(131) orthorhombic BaPd3Ag2 surface in Cmmm | r2SCAN meta-GGA | γ_surf: 1.0 J m⁻²